Computed values

With vdW-DF-cx, we obtain for Y4PdAu2Zn (space group R-3m, No. 166) a D(E) averaged from about 0.2 eV below to about 0.2 eV above E_F of 0.593 states/eV per atom.
Calculations on Au3Cu (space group Pmmn, No. 59) with MS-B86bl yield a D(E) averaged from about 0.2 eV below to about 0.2 eV above E_F of 0.308 states/eV per atom.
Calculations on Ir7Ga3 (space group C2/m) with PBEsol yield a D(E) averaged from about 0.2 eV below to about 0.2 eV above E_F of 0.998 states/eV per atom.
Calculations on SrPt2As (space group I-42d, No. 122) with HSEsol+SOC yield a D(E) averaged from about 0.2 eV below to about 0.2 eV above E_F of 0.210 states/eV per atom.
Calculations on Ir3Fe3Cu2 (space group Cmmm, No. 65) with PBEsol yield a D(E) averaged from about 0.2 eV below to about 0.2 eV above E_F of 0.932 states/eV per atom, a spin polarization near the Fermi level of 8.16 % and a largest on-site spin moment of 2.568 μB.
With LDA, we obtain for B2Al2NP3 (space group P3m1, No. 156) (+1% uniaxial strain along [11-20]) a D(E) averaged from about 0.2 eV below to about 0.2 eV above E_F of 0.076 states/eV per atom.
With HSE06, we obtain for SnIn2Se2Te2 (space group I-4m2, No. 119) a D(E) averaged from about 0.2 eV below to about 0.2 eV above E_F of 0.230 states/eV per atom.
With HSE06, we obtain for V2CTe (space group P6_3/mmc, No. 194) a D(E) averaged from about 0.2 eV below to about 0.2 eV above E_F of 0.456 states/eV per atom, a Voigt–Reuss–Hill shear modulus of 38.16 GPa, a VRH Young's modulus of 106.1 GPa, a second-order elastic constant C11 of 222.9 GPa, a second-order elastic constant C12 of 143.8 GPa and a second-order elastic constant C13 of 122.6 GPa.
With vdW-DF3-opt2, we obtain for Ni3P (space group P6_322, No. 182) a D(E) averaged from about 0.2 eV below to about 0.2 eV above E_F of 0.423 states/eV per atom.
Calculations on ZrCuAl (space group Imma, No. 74) (+1.5% uniaxial strain along [010]) with PBEsol yield a D(E) averaged from about 0.2 eV below to about 0.2 eV above E_F of 1.144 states/eV per atom, a strain-induced change in total energy of 2.299 meV per atom and a uniaxial stress (+ tensile, − compressive) of 3.055 GPa.
With HSE06, we obtain for TiNiSi2 (space group Pmn2_1, No. 31) a D(E) averaged from about 0.2 eV below to about 0.2 eV above E_F of 0.202 states/eV per atom.
With LDA, we obtain for Bi2FeScO6 (space group P4/mmm, No. 123) (remark: doubtful) a D(E) averaged from about 0.2 eV below to about 0.2 eV above E_F of 0.517 states/eV per atom and a largest on-site spin moment of 1.764 μB.
Experiment gives NpSb (Fm-3m) an ordered moment of 2.5 μB (NaCl type, for Np). With r²SCAN, we obtain for NpSb (space group Fm-3m, No. 225) a D(E) averaged from about 0.2 eV below to about 0.2 eV above E_F of 2.190 states/eV per atom, a mean carrier speed at the Fermi energy of 0.824 10⁵ m/s, a spin polarization near the Fermi level of 95.12 % and a largest on-site spin moment of 3.852 μB.
With rev-vdW-DF2, we obtain for palladosilicide (Pd2Si) (+2% biaxial strain in the (10-10) plane) a D(E) averaged from about 0.2 eV below to about 0.2 eV above E_F of 0.223 states/eV per atom.
With PBEsol, we obtain for ZrTi2V6 (space group C2/m) (at 10 GPa) a D(E) averaged from about 0.2 eV below to about 0.2 eV above E_F of 1.521 states/eV per atom.
Calculations on Y2Rh4In3 (space group P-3m1, No. 164) with PBEsol yield a D(E) averaged from about 0.2 eV below to about 0.2 eV above E_F of 0.298 states/eV per atom.
Calculations on BaAl2SnO6 (space group P4/mmm) with optB88-vdW yield a D(E) averaged from about 0.2 eV below to about 0.2 eV above E_F of 0.238 states/eV per atom.
Calculations on TaNb2W3Al2 (space group C2, No. 5) with revTPSS yield a D(E) averaged from about 0.2 eV below to about 0.2 eV above E_F of 0.980 states/eV per atom.
With LDA, we obtain for ScPd2Cd (space group Fm-3m, No. 225) a D(E) averaged from about 0.2 eV below to about 0.2 eV above E_F of 0.568 states/eV per atom, a mean carrier speed at the Fermi energy of 6.292 10⁵ m/s, a Voigt–Reuss–Hill shear modulus of 24.17 GPa, a VRH Young's modulus of 68.81 GPa, a second-order elastic constant C11 of 152.8 GPa and a second-order elastic constant C12 of 148.7 GPa.
With rev-vdW-DF2, we obtain for ZrSeTe (space group P3m1) (-1.2% biaxial strain in the (0001) plane) a D(E) averaged from about 0.2 eV below to about 0.2 eV above E_F of 0.293 states/eV per atom, a strain-induced change in total energy of 2.890 meV per atom and a direction-averaged in-plane stress σ_ip (positive for tension) of -1.295 GPa.
With HSE06, we obtain for NbWPtCu (space group Pmm2, No. 25) (at 16 GPa) a D(E) averaged from about 0.2 eV below to about 0.2 eV above E_F of 0.491 states/eV per atom and a mean carrier speed at the Fermi energy of 5.293 10⁵ m/s.
With vdW-DF-cx, we obtain for La3Fe2Ge2 (space group Immm, No. 71) a D(E) averaged from about 0.2 eV below to about 0.2 eV above E_F of 0.872 states/eV per atom.
With r²SCAN, we obtain for MnInF6 (space group R-3m) a D(E) averaged from about 0.2 eV below to about 0.2 eV above E_F of 0.111 states/eV per atom, a spin polarization near the Fermi level of -14.95 % and a largest on-site spin moment of 2.449 μB.
Calculations on Co3Au3Sn2 (space group P-4m2, No. 115) with HISS yield a D(E) averaged from about 0.2 eV below to about 0.2 eV above E_F of 0.247 states/eV per atom, a spin polarization near the Fermi level of -12.13 % and a largest on-site spin moment of 1.951 μB.
Calculations on Nb8Rh (space group Fmmm) with HISS yield a D(E) averaged from about 0.2 eV below to about 0.2 eV above E_F of 0.770 states/eV per atom.
With LDA, we obtain for CrFeNi6 (space group P4/mmm) a D(E) averaged from about 0.2 eV below to about 0.2 eV above E_F of 1.027 states/eV per atom, a spin polarization near the Fermi level of 19.64 % and a largest on-site spin moment of 2.825 μB.
With OFR2, we obtain for Ni2Co3Ru5 (space group Amm2, No. 38) (Amm2 order with 60% unlike pairs) a D(E) averaged from about 0.2 eV below to about 0.2 eV above E_F of 1.263 states/eV per atom, a spin polarization near the Fermi level of -12.70 % and a largest on-site spin moment of 1.263 μB.
Calculations on TaRhNi2 (space group P4/mmm, No. 123) with LDA yield a D(E) averaged from about 0.2 eV below to about 0.2 eV above E_F of 0.337 states/eV per atom and a mean carrier speed at the Fermi energy of 2.608 10⁵ m/s.
With r²SCAN, we obtain for B2 PdCu (space group Pm-3m, No. 221) a D(E) averaged from about 0.2 eV below to about 0.2 eV above E_F of 0.801 states/eV per atom, a mean carrier speed at the Fermi energy of 3.390 10⁵ m/s, a Voigt–Reuss–Hill shear modulus of 48.62 GPa, a VRH Young's modulus of 133.3 GPa, a second-order elastic constant C11 of 193.9 GPa and a second-order elastic constant C12 of 162.0 GPa.
With r²SCAN, we obtain for CoPtAg2Al4 (space group P4mm, No. 99) (remark: doubtful: the run may have ended in a false, metastable or unconverged electronic or spin state) a D(E) averaged from about 0.2 eV below to about 0.2 eV above E_F of 0.448 states/eV per atom and a largest on-site spin moment of 0.001 μB.
With HSE06, we obtain for Y2Mn3NiSi4 (space group P-4m2, No. 115) a D(E) averaged from about 0.2 eV below to about 0.2 eV above E_F of 0.277 states/eV per atom and a largest on-site spin moment of 4.054 μB.
Calculations on PuCoC2 (space group Amm2) (+0.75% biaxial strain in the (001) plane) with vdW-DF2 yield a D(E) averaged from about 0.2 eV below to about 0.2 eV above E_F of 1.437 states/eV per atom, a mean carrier speed at the Fermi energy of 0.888 10⁵ m/s, a spin polarization near the Fermi level of 91.03 % and a largest on-site spin moment of 5.053 μB.